Computed values

Task: estimate the binary-encounter-Bethe (BEB) theory on G0W0 levels//ωB97X-D3(BJ) result for gaseous ZrF(NH2) (name: amidofluorozirconium) (remark: not checked against measurements; a ground state's spin is unsure).
Answer: total electron-impact ionization cross section at 8 eV 0.477 Å², total electron-impact ionization cross section at 10 eV 1.23 Å², total electron-impact ionization cross section at 12 eV 2.07 Å², total electron-impact ionization cross section at 15 eV 3.25 Å², total electron-impact ionization cross section at 20 eV 5.21 Å² and total electron-impact ionization cross section at 30 eV 7.57 Å²

Q: What does binary-encounter-Bethe (BEB) theory on G0W0 levels//ωB97X-D3(BJ) give for gaseous MnCp (name: (cyclopentadienyl)manganese) (remark: not checked against measurements)?
A: The total electron-impact ionization cross section at 8 eV is 0.238 Å², the total electron-impact ionization cross section at 10 eV is 1.12 Å², the total electron-impact ionization cross section at 12 eV is 2.14 Å², the total electron-impact ionization cross section at 15 eV is 3.94 Å², the total electron-impact ionization cross section at 20 eV is 7.16 Å² and the total electron-impact ionization cross section at 30 eV is 11.7 Å².